Compound & Case & Functional & Remark & IR intensity per cell with the field normal to the surface [km/mol] \\
\hline
otherwise H-covered Si(110) & band of the Si-Cl stretch of Cl bonded to Si (one mode per cell) at the reacting site before the step SiH2Cl* → SiH* + HCl(g) (at two bonded surface atoms (Ge-SiH2Cl and Ge-H)), 1.3 nm² cell & rev-vdW-DF2 & not checked against measurements & 29 \\
NH₂-terminated α-cristobalite SiO₂(101) (4.9 NH₂/nm²) & band of the N-C stretch of CH3 bonded to N (mixed with the N-C stretch of CH2 bonded to C and N; skeletal bend at Hf bonded to five N; the higher in wavenumber of 2 such; one mode per cell) at the reacting site after the step N-H* + Hf(NEtMe)4 → N-Hf(NEtMe)3* + HNEtMe, cell area 1.6 nm² & DFT-PBEsol & not checked against measurements; one of several forms of this termination; the product may have lower forms & 3.5 \\
hydroxylated α-Al₂O₃(0001) surface with 15.3 bridging OH groups per nm² & band of the O-H stretch of hydrogen-bonded OH bonded to two Al (the higher in wavenumber of 2 such; 2 modes per cell) at the reacting site after the step O-H* + O-MoF5* → (O)2MoF4* + HF (earlier: MoF6 binds at O-H and loses F as HF), cell area 1.4 nm² & DFT-PBEsol & not checked against measurements; the product may have lower forms & 69 \\
(0001) surface of β-Si₃N₄ bearing 6.0 NH₂ and 6.0 NH per square nanometer & band of the bend of NH bonded to two Si (the lower in wavenumber of 2 such; one mode per cell) at the reacting site before the step N-H* + SiMe2(NMe2)2 → N-SiMe2(NMe2)* + HNMe2, cell area 1.5 nm² & rev-vdW-DF2 & not checked against measurements; less sure, as it couples to atoms that were held & 0.0 \\